DFT results

With HSE, we obtain for W substituting for Ga, with H added, near the a-SiO2/a-InGaZnO4 interface (2.7 Å into the a-InGaZnO4 from interface 1) (remark: one site in one model; one charge is only metastable; the glass itself may hold the carrier; the passivant doesn't stay bonded at the defect; includes a wider rearrangement of the stack; an unsure charge correction; its depth differs with its charge; not checked against measurements) a transition level above valence band of amorphous InGaZnO4 (+4/+1) of 3.09 eV.
With TASK, we obtain for C substituting for O, with H added, near the a-Al2O3/a-InGaZnO4 interface (6.3 Å into the a-InGaZnO4 from interface 2) (remark: one site in one model; one charge is only metastable; the passivant doesn't stay bonded at the defect; includes a wider rearrangement of the stack; an unsure charge correction; the same calculation in HSE06 missed its lab check) a transition level above valence band of amorphous InGaZnO4 (+5/+4) of 4.90 eV.
Calculations on near-interfacial O_i defect in an a-HfO2/a-InGaZnO4 stack (3.2 Å into the amorphous HfO2 from interface 2, bonded to 1 Hf + 1 O at charge +2, bonded to 1 Ga + 2 In + 1 Zn at charge -2) with r²SCAN (remark: one site in one model; one charge is only metastable; the defect moves or rebonds away from this site; its depth differs with its charge; the same calculation in HSE06 missed its lab check) yield a transition level above valence band of amorphous InGaZnO4 (0/-1) of 1.61 eV.